In2O3 (Pnnm); PBEsol+D3; calculated energy band gap 0.51 eV; vs experiment: In2O3 (Ia-3): band gap 2.8 eV (indirect)
GaIn6P2As5 (R3m); DFT-PBEsol (remark: without LO-TO splitting); maximum zone-center phonon frequency (no LO-TO splitting) 340 cm-1
AlGaAsSb (Cc); DFT (LDA); V/N 25.0 Å^3/atom
Al4Se3SCl4 (P3m1); PET-OMAD-S+D3(BJ) (machine-learned potential); V/N 23.8 Å^3/atom